When barium zinc tungsten oxide (Ba2ZnWO6) (space group Fm-3m, no. 225) (+2.4% uniaxial strain along [110], other dimensions held) is calculated with LDA, the calculated bandgap is 2.94 eV.

We ran PBE on Li16Sb2N8O (space group R-3, no. 148) and found that its calculated bandgap is 2.41 eV.

We ran PBE on a sheet of PbO (on the lattice of SnO) and found that its calculated bandgap is 2.98 eV.

We ran HSE03 on ordered Cd0.5Zn0.5O (space group P3m1, no. 156) and found that its calculated bandgap is 1.22 eV.